First-principles data

Q: What does r2SCAN ΔSCF give for a W atom (bonded to 1 O at 2.48 Å, 1 Si at 2.53 Å and 9 W at 2.74 to 3.27 Å; in the electrode's outer plane) in a stack of W(110)/amorphous SiO2/W(110) with an excess of 1.8 O atoms nm⁻² (remark: atoms' shifts narrowly missed their lab check; one small model of the interface; the stack has a lower, rebuilt form)?
A: The Fermi-level-referenced W 4f7/2 binding energy (calibrated with one measured line) is 31.12 eV and the W 4f core-level shift relative to the mean binding energy inside the electrode is 0.01 eV.

Task: estimate the RPBE ΔSCF on r2SCAN+rVV10 geometries result for a surface W atom (bonded to 10 W, and to Mo and Cl of the adsorbate; level with the adsorbate-free surface's top heavy atom; one of 2 alike) beside the adsorbed product of the step MoOCl4 → MoOCl3* + Cl* on bare W(110) (coverage 0.88 per nm²) (remark: its lab check passed, but had no case like this; not fully relaxed in its magnetic state; the product may have lower forms).
Answer: W 4f7/2 XPS peak position on a Fermi-referenced binding-energy scale calibrated with one measured line 31.09 eV and ΔBE(W 4f7/2) vs. the substrate peak -0.30 eV

Task: estimate the PBEsol ΔSCF on r2SCAN+rVV10 geometries result for a W atom (in F5W; bonded to 5 F, and to O of the surface) of the adsorbed product of the step O-H* + WF6 → O-WF5* + HF on α-cristobalite SiO2(101) with 4.9 single silanols per nm² (coverage 0.61 per nm²) (remark: its lab check passed, but had no case like this; its calibration, in a metal, may not carry over; the product may have lower forms; less sure, as electrons probably drifted into a level that the hole pulls down; functionals disagree widely; less sure for a transition metal in a compound).
Answer: W 4f7/2 core-electron binding energy (CEBE) from the adsorbate-free substrate's vacuum level on a scale anchored to one measured line 43.39 eV

Q: What does r2SCAN ΔSCF on r2SCAN+rVV10 geometries give for a W atom (in C12H31N4W; bonded to 4 N, and to O of the surface) of reacted W(NtBu)2(NMe2)2 (turned into C12H31N4W (with H from the slab, on O)) on amorphous Al2O3 surface at a coverage of 7.2 OH per nm² (coverage 0.45 × 10¹⁴ cm⁻²) (remark: its lab check passed, but had no case like this; one small patch, and a learned potential made the glass; the surface is metastable, as it has a lower form; its calibration, in a metal, may not carry over; other products may be lower; less sure for a transition metal in a compound)?
A: The W 4f7/2 core-electron binding energy (CEBE) from the adsorbate-free substrate's vacuum level on a scale anchored to one measured line is 38.80 eV.

Task: estimate the r2SCAN ΔSCF result for a W atom (bonded to 3 O at 2.09 to 2.23 Å and 4 W at 2.74 to 3.27 Å; in the electrode's outer plane) in a stack of W(110)/amorphous HfO2/W(110) with an excess of 6.2 O atoms nm⁻² (remark: atoms' shifts narrowly missed their lab check; one small model of the interface; the stack has a lower, rebuilt form).
Answer: Fermi-level-referenced W 4f7/2 binding energy (calibrated with one measured line) 31.76 eV and W 4f core-level shift relative to the mean binding energy inside the electrode 0.68 eV

Q: What does PBEsol ΔSCF on r2SCAN geometries give for a W atom (bonded to 1 O at 2.25 Å, 8 W at 2.60 to 3.35 Å and 1 Hf at 3.37 Å; in the electrode's outer plane that the polarization points towards) in a stack of slab of orthorhombic Hf0.5Zr0.5O2 between the (001) faces of two tungsten electrodes (remark: atoms' shifts narrowly missed their lab check; one small model of the interface)?
A: The Fermi-level-referenced W 4f7/2 binding energy (calibrated with one measured line) is 30.76 eV, the W 4f core-level shift relative to the mean binding energy inside the electrode is -0.28 eV, the tungsten 4f binding energy shift excluding final-state screening, measured from the average line inside the electrode is -0.09 eV and the final-state contribution to the W 4f core-level shift relative to the mean line inside the electrode is -0.19 eV.

Task: estimate the RPBE ΔSCF on r2SCAN+rVV10 geometries result for bare WC(0001), ending in W (remark: its lab check passed, but had no case like this; its calibration, in a metal, may not carry over).
Answer: BE(W 4f7/2, bulk interior) rel. to E_F, calibrated to one expt. line 31.37 eV

Task: estimate the RPBE ΔSCF on r2SCAN+rVV10 geometries result for a W atom (bonded to 2 H and 10 C) of gaseous bis(cyclopentadienyl)dihydridotungsten (WCp2H2) (molecule in vacuo) (remark: its lab check passed, but lacked some of these elements; its calibration, in a metal, may not carry over; less sure for a transition metal in a compound).
Answer: W 4f7/2 BE (vs. E_vac, one-point calibration to experiment) 37.01 eV

Task: estimate the PBEsol ΔSCF on r2SCAN+rVV10 geometries result for a W atom (bonded to 6 C) of intact adsorbed W(CO)6 on clean Cu(111) surface (coverage 1.14 × 10¹⁴ cm⁻²) (remark: its lab check passed, but had no case like this; its calibration, in a metal, may not carry over; at best metastable, as a reacted form is lower; less sure for a transition metal in a compound).
Answer: W 4f7/2 XPS peak position on a Fermi-referenced binding-energy scale calibrated with one measured line 31.87 eV

Q: What does LAK ΔSCF on r2SCAN geometries give for a W atom (bonded to 13 W at 2.71 to 3.23 Å and 1 Al at 2.73 Å; bonded to the added Al; 2.2 Å into the electrode from the electrode's outer plane) at Al on W's site (in the electrode's outer plane) in a stack of W(110)/amorphous Al2O3/W(110) with an excess of 6.2 O atoms nm⁻² (remark: atoms' shifts narrowly missed their lab check; one small model of the interface; the stack has a lower, rebuilt form; includes a wider rearrangement of the stack)?
A: The Fermi-level-referenced W 4f7/2 binding energy (calibrated with one measured line) is 31.07 eV and the W 4f XPS peak shift on the binding-energy scale, measured from the mean position inside the defect-free electrode is -0.13 eV.